Computed values

Task: estimate the ωB97M-V/SMD//B3LYP-D4 with no outer waters result for [Fe(C6H6O7)(H2O)4]+ in water (octahedral, sextet, ligand bound by 1 alcohol O and 1 carboxyl O, protonated at carboxyl O ×2; ligand, in any protonation state: citrate).
Answer: highest occupied orbital eigenvalue εH -9.818 eV, LUMO energy level (E_LUMO, potentially a diffuse state) -1.146 eV, continuum solvation energy -405.6 kJ mol⁻¹ and dipole moment relative to the centre of mass 18.18 D

Task: estimate the rev-vdW-DF2 result for the band of the O-H stretch of OH bonded to Hf (one mode per cell) at the reacting site after the step Mo(CO)6 → Mo(CO)5* + CO on hydroxylated m-HfO2(-111) with 2.3 terminal and 2.3 bridging OH groups per nm² (1.3 nm² cell) (remark: the product may have lower forms).
Answer: avg. bond length (stretching bonds) 0.972 Å

Task: estimate the ωB97M-V//ωB97X-D3(BJ) result for the gas-phase dissociation HfCl(OEt) → HfCl + OEt (remark: not checked against measurements; the spin-orbit correction may lower a closed shell slightly too much; a structure keeps a stray imaginary mode).
Answer: BDE at 0 K 5.31 eV

Task: estimate the HISS result for near-interface oxygen vacancy in a-Al2O3/a-InGa3Zn2O8 (0.3 Å into the amorphous InGa3Zn2O8 from interface 1, at a site bonded to 1 Al + 1 Ga + 1 Zn, Fermi level at the VBM of amorphous InGa3Zn2O8, against O2 molecules) (remark: one site in one model; not checked against measurements).
Answer: E_f (q = 0) 3.60 eV

Task: estimate the rev-vdW-DF2 result for Cu(acac)2 adsorbed on Al-terminated θ-CuAl2(001) precovered with 10.9 O per nm² (1.83 nm² cell, acac: acetylacetonate) (remark: this method missed its lab check on clean surfaces; the surface itself rearranges; the layer rearranges into a lower form than its reference; an adsorbed state may be short-lived; it may split as it lands).
Answer: adsorption energy E_ads (negative = bound) -4.12 eV

Q: What does r²SCAN+rVV10 give for the reaction Ga(CH3)3(g) + H* → Ga(CH3)2* + CH4(g) (exchange with a surface group; the molecule's C atom bonds to the surface group's H atom, and the rest of the molecule stays on the surface) at a surface P atom on H-covered, 2×2-reconstructed InP(001) surface (one H on each dimer, 1.39 nm² cell)?
A: The ZPE correction to the activation barrier, relative to the adsorbed state is -0.06 eV, the ZPE(TS) − ZPE(separated reactants) is -0.02 eV, the zero-point vibrational contribution to ΔE_ads in the pre-reaction state is 0.04 eV and the ZPE correction to the reaction energy, separated reactants → separated products is 0.06 eV.

Task: estimate the r²SCAN on r²SCAN+rVV10 geometries result for a C atom (bonded to 3 H and In; one of 3 alike) of intact adsorbed InMe3 on bare TiN(100) (coverage 0.86 per nm²).
Answer: net Bader charge of the carbon atom in the ground state -0.41 e and range of initial-state C 1s core-level shifts among like atoms (max − min) 0.14 eV

Q: What does r²SCAN+rVV10 give for 2×1-reconstructed Si(100) with both atoms of each dimer terminated by one H apiece (1.18 nm² cell)?
A: The E_HOMO − E_vac of the slab is -5.24 eV and the conduction-band edge of the slab with respect to the vacuum level is -3.56 eV.

Q: What does HSE06 ΔSCF on r²SCAN+rVV10 geometries give for a C atom (bonded to 3 H and Al; one of 2 alike) of intact adsorbed AlHMe2 on hydroxylated α-Al2O3(0001), with 15.3 bridging OH per nm² (coverage 0.73 per nm²) (remark: its lab check passed, but had no case like this)?
A: The C 1s core-level binding energy (CLBE, from the surface's pre-adsorption vacuum level, aligned to one measured peak) is 287.62 eV.

Task: estimate the B3LYP-D4/C-PCM result for the reaction intermediate for cleavage of the In–N bond in In(OH)2(H2O)-NH2 (InN cluster model) by HBr in aqueous solution (3 further explicit waters, etchant at 1 mol/L, its parts already together, a path on which the metal first binds the new group; at this point: with the bond whole and a new group other than water on the metal).
Answer: In(central)–N(leaving) bond length 2.239 Å, new-bond length d(In–Br) 2.665 Å and angle between the newly formed bond and the leaving-group bond 94 degrees

Q: What does DFT-LDA give for Ce-alloyed polar Pca2₁ Hf0.5Zr0.5O2 with Ce on 6.25% of cation sites ((111) film at 0% biaxial strain, one quasi-random Hf15Zr15Ce2O64 cell, single domain, axis 1 the long one and 3 along the polarization as counted from fluorite) (remark: not checked against measurements)?
A: The C44 is 88 GPa, the C55 is 91 GPa and the C66 is 129 GPa.

Task: estimate the DFT-LDA result for Y-substituted wurtzite Al0.67Sc0.33N (8.33% cation-site substitution) ((0001) film at -3% biaxial strain, one quasi-random Al28Sc16Y4N48 cell) (remark: the same calculation in r2SCAN+rVV10 missed its lab check).
Answer: squared thickness-mode coupling factor k_t² 12.3 %

Q: What does r2SCAN meta-GGA give for Si-site W at the coincidence heterointerface of CoSi2(111) (Si termination) with Si3N4(0001) (β phase) (substituting on the most compressed Si site, one solute atom per 0.49 nm², matched at 4:1 surface cells, rotated by 0°, Si3N4 strained by -1.2% and -1.2%) (remark: not checked against measurements; an idealized interface, with no sites tried inside the Si3N4; the solute relaxes over 1 Å off that site)?
A: The E_seg relative to a substitutional site in bulk CoSi2 (negative if bound) is 1.18 eV.

Task: estimate the r²SCAN+rVV10 result for N2H4 adsorbed on bare Cu2O(111) (coverage 0.81 per nm², intact).
Answer: deformation energy of the substrate 0.42 eV, adsorbate preparation energy 0.12 eV, E_int between the deformed adsorbate and surface -2.32 eV, non-local dispersion part of the adsorption energy -0.21 eV, zero-point energy change upon adsorption (ΔZPE) 0.09 eV and largest harmonic wavenumber of the adsorbed species 3484 cm⁻¹

Q: What does r2SCAN meta-GGA give for cubic boron phosphide?
A: The unit-cell edge length a is 4.532 Å.
When it is measured, a = 4.538 Å.

Q: What does r2SCAN meta-GGA give for the (110) surface of RuSi [Pm-3m] (16.5 Å slab, relaxed in the 1×1 cell, cut between atomic planes 2.06 Å apart, with Ru and Si outermost on both sides, for the Ru atom 2.17 Å below the outermost atom)?
A: The outward displacement from the ideal bulk position is -0.05 Å, the in-plane displacement from the bulk position is 0.00 Å, the Bader charge is -0.83 e and the shortest Ru-Si interatomic distance is 2.469 Å.

Q: What does r2SCAN meta-GGA give for GaAs (space group F-43m) doped with 8.1×10²⁰ cm⁻³ Ge occupying 3.7% of the As sublattice (periodic array of neutral dopants, at the undoped r2SCAN lattice, no spin-orbit coupling) (remark: the same calculation in HSE06 missed its lab check)?
A: The calculated host band gap change from the same number of free holes alone (jellium countercharge, no dopant atoms) is 0.007 eV, the optical bandgap increase of the undoped host with as many holes in a homogeneous neutralizing background is 0.477 eV, the conductivity effective mass of the undoped host with an equal hole concentration in jellium is 0.415 m₀ and the unscreened ħω_p (undoped host, same hole concentration in jellium) is 1.64 eV.

Task: estimate the CCSD(T)//ωB97X-D3(BJ) result for the gas-phase dissociative electron attachment e⁻ + InMe2F → InMe2 + F⁻ (remark: not checked against measurements).
Answer: thermochemical threshold Eth(0 K) 1.91 eV

Q: What does LC-ωPBE-D3(BJ)/SMD//B3LYP-D4 give for the aqueous reaction SiF(OSiH3)3 + H2O2 → SiF(OOH)(OSiH3)2 + SiH3(OH) (undissociated molecules at 1 mol/L in pure water, no explicit solvent) (remark: checked against only a few measurements)?
A: The G(products) − G(reactants) at 25 °C is 40.5 kJ mol⁻¹.

Task: estimate the ωB97M-V//ωB97X-D3(BJ) result for gaseous MoO2Cl2(OH2) (name: aquadichlorodioxomolybdenum).
Answer: O 2p contribution to the hole orbital after ionisation without geometry relaxation 95 % and hole-orbital RMS radius (vertical ionisation) 1.6 Å

Q: What does HSE06 on r²SCAN geometries give for an O atom (bonded to 3 Ga; 2.76 Å from the defect) at an O vacancy (charge 0; the missing O was bonded to 3 Ga; nearest metals Ga at 1.5 Å, Ga at 1.6 Å, Ga at 2.2 Å, Ga at 3.4 Å and Ga at 3.7 Å) in amorphous Ga-Zn-O with Ga:Zn = 5:1 (remark: such values missed their lab check; a learned potential made the glass)?
A: The C_Q(¹⁷O) is 5.99 MHz.

Task: estimate the r²SCAN+rVV10 result for tetragonal (P42/nmc) Hf0.5Zr0.5O2 with Sn on 18.8% of the cation sites (stress-free, one quasi-random Hf13Zr13Sn6O64 cell).
Answer: ECN(O) 3.1 and d_mean(O), bond length 2.118 Å

Q: What does GGA-PBEsol give for SrSnO3 in its perovskite form ((001) film at +2% biaxial strain, space group Pnma, pseudocubic axes a ≤ b, single domain at 0 K and fixed strain) (remark: not checked against measurements)?
A: The large-signal εr (E ⊥ film plane, ±1 MV/cm) is 17.0, the P_ind normal to the film (E = 1 MV/cm) is 1.42 μC/cm² and the energy stored per unit volume at a through-thickness field of 1 MV/cm is 0.70 J/cm³.

Task: estimate the optB88-vdW//rev-vdW-DF2 result for CH3CH(CH3)NH2 on the (111) surface of rhodium (remark: the same calculation in rev-vdW-DF2 missed its lab check on binding energies).
Answer: ΔG of adsorption at 200 °C and a pressure of 10 Pa, harmonic adsorbate model -0.20 eV, ΔG of adsorption at 300 °C and a pressure of 10 Pa, harmonic adsorbate model 0.06 eV and ΔG of adsorption at 400 °C and a pressure of 10 Pa, harmonic adsorbate model 0.31 eV

Q: What does scalar-relativistic PBE0 give for a free pair of neutral aluminum and rhenium atoms (lowest electronic state found, head-on collision, by centre-of-mass energy) (remark: not checked against measurements)?
A: The internuclear separation at closest approach for E = 300 eV is 0.786 Å, the internuclear separation at closest approach for E = 1000 eV is 0.555 Å and the internuclear separation at closest approach for E = 3000 eV is 0.3858 Å.

Task: estimate the RPBE//rev-vdW-DF2 result for C2H4(ads) → 2 CH2(ads) on Mo(321).
Answer: forward barrier Ea,fwd, referenced to the adsorbed reactant 0.82 eV and energy of the activated complex relative to the reactant in the gas phase 0.03 eV

Task: estimate the ωB97X-D3(BJ) result for the homogeneous gas reaction in which RuCl2(CO)3 and AlH3 swap ligands to yield RuHCl(CO)3 and AlH2Cl.
Answer: S(TS) − ΣS(isolated starting reactants) at 298 K and 1 bar for step 2 of 2 on the singlet path -168.6 J/(mol K) and change in zero-point energy from the free reactants to the transition state of step 2 of 2 on the singlet surface 13.7 kJ mol⁻¹

Task: estimate the ωB97M-V/SMD//B3LYP-D4 result for the third transition state in the aqueous cleavage of the Si-O bond of SiF3-OSiF3 (a cluster model of SiO2) by F⁻ (3 further explicit waters, etchant at 1 mol/L, associative path; at this point: Si-O breaks and 3 H transfers).
Answer: Si(central)–O(leaving) Wiberg index 0.30, intrinsic atomic orbital (IAO) charge on the Si center 1.99 e and intrinsic atomic orbital (IAO) charge of the departing oxygen -0.91 e

Task: estimate the harmonic transition-state theory on r²SCAN+rVV10//rev-vdW-DF2 result for the Si2H6(a) + F(a) → SiH3SiH2(a) + HF(a) step at the silicon-terminated (011) plane of the MnP-type phase of RhSi (indexed with b < a < c) (remark: the same calculation in rev-vdW-DF2 missed its lab check on barriers; an adsorbate has partly split; the barrier may be far too high, as the path may not begin at the reactant's lowest pose; probably too high; only an estimate, as no saddle converged).
Answer: base-10 logarithm of the per-site reverse rate constant in s⁻¹ at 300 °C and unit coverages 8.9

Task: estimate the scalar-relativistic LDA result for an isolated pair of neutral W and Re atoms (lowest electronic state found, head-on collision, by centre-of-mass energy) (remark: not checked against measurements; lacks spin-orbit coupling, which matters here).
Answer: internuclear separation at closest approach for E = 1 eV 1.626 Å, internuclear separation at closest approach for E = 3 eV 1.593 Å, internuclear separation at closest approach for E = 10 eV 1.512 Å, internuclear separation at closest approach for E = 30 eV 1.381 Å and internuclear separation at closest approach for E = 100 eV 1.182 Å

Task: estimate the transition-state theory on rev-vdW-DF2//r²SCAN+rVV10 (no better than guessing on published processes) result for the initial uptake of RuO4 after the inhibitor pyrrole (100 Pa; a layer with a one-molecule gap in each cell wherever it stays) on bare TiN(100) versus amorphous Si3N4 with 4.3 NH2 and 4.3 NH per nm² (precursor at 10 Pa) (remark: this method missed its lab check on sticking probabilities; first steps on ideal surfaces, not a film's selectivity; one patch of a glass that a learned potential made; the limits are for a further step that takes 1 s or no time; the slab has a lower form; this approach missed its lab check on selectivity; uptake on Si3N4 is rough; uptake on TiN(100) may be too high).
Answer: lower bound on log10 of the TiN(100):Si3N4 uptake-rate ratio at 350 °C 7.8 and log10(r_TiN(100)/r_Si3N4) upper bound (350 °C) 10.1

Task: estimate the LAK on r²SCAN geometries result for an O atom (bonded to 1 In and 3 Zn; 3.71 Å from the defect) at interstitial H (charge -1; as a hydroxyl; nearest metals Zn at 2.3 Å, Zn at 2.3 Å, Zn at 2.5 Å, In at 2.7 Å and In at 3.1 Å) in In-Ga-Zn oxide (amorphous, 4:2:3 metal atomic ratio) (remark: such values missed their lab check; a learned potential made the glass; it may ionize in a larger cell; metals trap two of the electrons, and in HSE06 such forms are almost never as stable as charge +1).
Answer: C_Q(¹⁷O) -2.65 MHz